Simulation summary

TASK gives MgCd3Se4 (space group I-42m) a computed TASK band gap indirectness (E_dir − E_g) of 0.00 eV.